Ga8Se7S (P3m1), -2.4% biaxial strain in the (0001) plane by PBE+D3(BJ) => volume 23.2 Å³/atom